DFT results

## tetragonal YCoNiSi2 (I-4m2)
r²SCAN results
site-resolved magnetic moment (Co): 1.07 Bohr magnetons
site-resolved magnetic moment (Ni): 0.29 Bohr magnetons

## ScTiCo2Sb2 (Pmn21)
r²SCAN results
site-resolved magnetic moment (Ti): -0.06 Bohr magnetons

## tetragonal La2ScSi2 (P4/mbm)
r²SCAN results
site-resolved magnetic moment (La): 0.04 Bohr magnetons
site-resolved magnetic moment (Sc): 0.15 Bohr magnetons

## tetragonal LaMn2C2 (I4/mmm)
r²SCAN results
site-resolved magnetic moment (La): -0.16 Bohr magnetons
site-resolved magnetic moment (Mn): 1.71 Bohr magnetons
site-resolved magnetic moment (C): -0.14 Bohr magnetons

## orthorhombic VCo5Pt6 (Immm)
r²SCAN results
site-resolved magnetic moment (V): -1.40 Bohr magnetons

## Fe4Ni7Pt (P-1)
r²SCAN results
site-resolved magnetic moment (Pt): 0.37 Bohr magnetons

## rhombohedral Gd6OsO12 (R-3)
r²SCAN results
site-resolved magnetic moment (Os): 0.91 Bohr magnetons

## rhombohedral MgTiMo(PO4)3 (R3c)
r2SCAN+U results
site-resolved magnetic moment (Ti): 0.04 Bohr magnetons
site-resolved magnetic moment (Mo): 1.65 Bohr magnetons

## VCr3Mn4 (Pmmm)
r²SCAN results
site-resolved magnetic moment (V): -2.06 Bohr magnetons

## RbO2 (Immm)
r²SCAN results
site-resolved magnetic moment (O): 0.32 Bohr magnetons

## tetragonal FeNiRh4Al2 (P4/mmm)
r²SCAN results
site-resolved magnetic moment (Fe): 3.44 Bohr magnetons
site-resolved magnetic moment (Ni): 1.06 Bohr magnetons
site-resolved magnetic moment (Rh): 0.56 Bohr magnetons

## Hf3ZrCo8 (R3m)
r²SCAN results
site-resolved magnetic moment (Zr): -0.33 Bohr magnetons

## GdCl3 (Cmcm)
r2SCAN+rVV10 results
site-resolved magnetic moment (Gd): 6.96 Bohr magnetons

## MoP2O7 (C2/c)
r2SCAN+U results
site-resolved magnetic moment (Mo): 1.13 Bohr magnetons

## YbCr2Al20 (Fd-3m)
r²SCAN results
site-resolved magnetic moment (Cr): 1.71 Bohr magnetons

## Fe2NiPt4Cu (P4mm)
r²SCAN results
site-resolved magnetic moment (Ni): 1.04 Bohr magnetons
site-resolved magnetic moment (Cu): 0.05 Bohr magnetons